Computed values

Formula; Space group; Functional; Remark; E_mix (ref. TiPtGe and TiNiGe, both F-43m) [meV/atom]
Ti4NiPt3Ge4; P-43m; MS2; doubtful: it includes the strain energy of another functional's geometry; 15.40